Calculated properties

Within DFT (r2SCAN), an In atom (bonded to 6 O; 3.95 Å from the defect) at an O vacancy holding one H (charge +1; as H on metal; the missing O was bonded to 1 In and 3 Zn; nearest metals Zn at 1.9 Å, Zn at 2.3 Å, Zn at 2.5 Å, In at 2.8 Å and Zn at 3.8 Å) in amorphous In-Ga-Zn oxide (In:Ga:Zn = 2:1:2) (remark: not checked against measurements; a learned potential made the glass; without the cell's charged background, about 0.2 eV higher per unit of positive charge; with the core hole its sign may differ) is found to have an initial-state ΔBE(In 1s) vs. the In mean in the defect-free film of -0.62 eV and a defect-induced initial-state shift in the In 1s binding energy of the same atom of -0.07 eV.
An In atom (bonded to 6 O; 3.40 Å from the defect) at an O vacancy with one H 3.5 Å away (charge -1; as H on metal; the missing O was bonded to 1 Ga and 3 Zn; the metals nearest to the vacant site are Zn at 1.5 Å, Ga at 1.7 Å, Zn at 2.0 Å, In at 3.3 Å and Ga at 3.5 Å) in amorphous In-Ga-Zn oxide (In:Ga:Zn = 3:2:1) was studied in DFT (r2SCAN) (remark: not checked against measurements; a learned potential made the glass; metals trap two of the electrons, and in HSE06 such forms are almost never as stable as charge +1; without the cell's charged background, about 0.2 eV higher per unit of positive charge; with the core hole its sign may differ), where its initial-state ΔBE(In 1s) vs. the In mean in the defect-free film equals 0.13 eV and its defect-induced initial-state shift in the In 1s binding energy of the same atom equals 0.11 eV.